First-principles data

We ran r²SCAN on SrTiO3 (space group P4mm, #99) ((001) in-plane biaxial strain of +1.6%) and found that its lowest zone-center optical phonon frequency (negative if imaginary) is -182.6 1/cm.

When ScCu2GaO4 (space group P-3m1, #164) ((0001) in-plane biaxial strain of -1.5%) is calculated with r²SCAN, the lowest zone-center optical phonon frequency (negative if imaginary) is 53.16 1/cm.

We ran PW91 on a two-dimensional crystal of MoS2 (uniaxial Δa/a0 = +1.5%, with a the shortest lattice vector) and found that its lowest zone-center optical phonon frequency (negative if imaginary) is 271.7 1/cm.

When Ca2NCl (space group R-3m) is calculated with PBEsol, the lowest zone-center optical phonon frequency (negative if imaginary) is 130.0 1/cm and the average high-frequency dielectric constant is 4.743.

When In3P2Sb (space group P3m1) is calculated with PBEsol, the lowest zone-center optical phonon frequency (negative if imaginary) is 32.16 1/cm.

We ran SevenNet-l3i5 (machine-learned potential) on Nb4Ni3P8 (space group P-4m2, #115) and found that its lowest zone-center optical phonon frequency (negative if imaginary) is 55.28 1/cm.

When δ-GaSe (space group P63mc) (+1.2% biaxial strain in the (0001) plane) is calculated with PBE+D3(BJ), the lowest zone-center optical phonon frequency (negative if imaginary) is 12.89 1/cm.

When GaB2N2P (space group P3m1, #156) is calculated with LDA, the lowest zone-center optical phonon frequency (negative if imaginary) is 148.2 1/cm.

We ran PBEsol on LiBr (space group P63mc) (on the lattice of LiCl) and found that its lowest zone-center optical phonon frequency (negative if imaginary) is 31.84 1/cm.

We ran SevenNet-0 (machine-learned potential) on In2AlN2As (space group P3m1, #156) and found that its lowest zone-center optical phonon frequency (negative if imaginary) is 31.30 1/cm.

When ordered MnS0.5Se0.5 (space group R-3m, #166) ((0001) in-plane biaxial strain of +1.5%) is calculated with SevenNet-0 (machine-learned potential), the lowest zone-center optical phonon frequency (negative if imaginary) is 103.4 1/cm.

We ran PBE+D3(BJ) on InSbSTe2 (space group R3m, #160) and found that its lowest zone-center optical phonon frequency (negative if imaginary) is 44.75 1/cm.